[r2SCAN+rVV10] HfBeBi (space group P4/nmm): volume = 21.2 Å³/atom
[B3LYP-D3(BJ) energies with OrbMol vibrations in transition-state theory] bis(dimethylamido)dimethylgermanium(IV) at a process temperature of 120 °C: log10 of the selectivity for oxide = 13.6
[VASP (PBE, half hole)] dimerized H2P–Si(O)–Si–F surface strained by +0.5%: Si 2p shift of the right atom = 0.92 eV
[HSE06, with the vacuum from r2SCAN+rVV10] Cs2Ba2Mg3(CO3)6 (space group R-3), (0001) surface: ionisation energy by HSE06 = 3.40 eV, electron affinity by HSE06 at the most stable face = -2.12 eV